Computed values

At the LAK level, Ge2Si3C3Sn2 (space group R3m) (remark: doubtful: it includes the strain energy of another functional's geometry) shows a formation enthalpy of 0.53 eV atom⁻¹.
At the PBE+D3(BJ) level, Ta2Mo2Se5Te3 (space group P3m1) shows a formation enthalpy of -0.53 eV atom⁻¹.
At the LDA level, Na5NiSC2 (space group P4/mmm) (remark: doubtful: it includes the strain energy of another functional's geometry) shows a formation enthalpy of 0.45 eV atom⁻¹.
At the PBEsol level, Au3In3N2As2 (space group P4mm) shows a formation enthalpy of 0.50 eV atom⁻¹.
According to PBEsol, ordered Ta0.25Nb0.75N (space group Pmm2) has a formation enthalpy of -1.38 eV atom⁻¹.
At the PBEsol level, ordered In0.4Ga0.6As (space group C2) shows a formation enthalpy of -0.26 eV atom⁻¹.
According to SevenNet-l3i5+D3(BJ) (machine-learned potential), MgCd2HgSe4 (space group Cm) has a formation enthalpy of -0.61 eV atom⁻¹.
At the MACE-MPA-0 (machine-learned potential) level, NaLi3S2 (space group Fd-3m) shows a formation enthalpy of -1.16 eV atom⁻¹.
At the LDA level, MoC2 (space group P6_222) shows a formation enthalpy of 1.25 eV atom⁻¹.
At the LAK level, Pt3NiSi4 (space group Pm) (remark: doubtful: it includes the strain energy of another functional's geometry) shows a formation enthalpy of -0.53 eV atom⁻¹.
At the PBEsol level, Nb3Mo3PtAl (space group Pmm2) shows a formation enthalpy of -0.25 eV atom⁻¹.
At the PET-OMAD-S (machine-learned potential) level, YScIn2N4 (space group Pm) shows a formation enthalpy of -0.89 eV atom⁻¹.
At the rev-vdW-DF2 level, NbWSSe3 (space group P3m1) shows a formation enthalpy of -0.81 eV atom⁻¹.
According to LDA, HfZr2O6 (space group Immm) has a formation enthalpy of -3.90 eV atom⁻¹.
According to PBE+U, RbMnFeF6 (space group C2/c) has a formation enthalpy of -2.90 eV atom⁻¹.
According to PBE, Hf2ZrVN4 (space group Pmm2) (remark: doubtful) has a formation enthalpy of -1.53 eV atom⁻¹.
At the SevenNet-0 (machine-learned potential) level, Ga2Al2Sb3As (space group Cm) shows a formation enthalpy of -0.22 eV atom⁻¹.
At the SevenNet-0 (machine-learned potential) level, Nb6PbGe (space group P-6m2) shows a formation enthalpy of 0.02 eV atom⁻¹.
At the PBE level, Rb6FeSb3 (space group P2_1/m) shows a formation enthalpy of -0.25 eV atom⁻¹.
At the PBE level, ordered Cd0.5Hg0.5Se (space group R3m) shows a formation enthalpy of -0.42 eV atom⁻¹.
At the r2SCAN level, PtPdGeSi (space group P2_1/m) shows a formation enthalpy of -0.53 eV atom⁻¹.
According to PBE, Fe6Co (space group C2/m) has a formation enthalpy of -0.01 eV atom⁻¹.
At the PBEsol level, ReMoO6 (space group P42_12) (remark: doubtful: it includes the strain energy of another functional's geometry) shows a formation enthalpy of -1.81 eV atom⁻¹.
According to PBE, Sr2TiSnO6 (space group Pmm2) (remark: doubtful: it includes the strain energy of another functional's geometry) has a formation enthalpy of -2.63 eV atom⁻¹.
At the r2SCAN level, Ba2ZrPbO6 (space group P4/mmm) shows a formation enthalpy of -2.76 eV atom⁻¹.
At the PET-OMat-S (machine-learned potential) level, Ag3Mg5 (space group Amm2) shows a formation enthalpy of -0.14 eV atom⁻¹.
At the PET-OMat-S (machine-learned potential) level, AgLi2N (space group P4/mmm) shows a formation enthalpy of -0.16 eV atom⁻¹.
According to PBE, Sc4YN5 (space group C2/m) has a formation enthalpy of -1.84 eV atom⁻¹.
According to LDA, B2AlSb3 (space group P3m1) has a formation enthalpy of 0.37 eV atom⁻¹.
According to rev-vdW-DF2, ordered Si1.5Sn0.5C (space group P3m1) has a formation enthalpy of 0.09 eV atom⁻¹.
At the r2SCAN level, CdPbSSe (space group Pmm2) shows a formation enthalpy of -0.58 eV atom⁻¹.
According to r2SCAN, hexagonal La2O3 (space group P-3m1) has a formation enthalpy of -3.76 eV atom⁻¹. In experiments on it, the formation enthalpy is -1794.1 kJ/mol (298 K).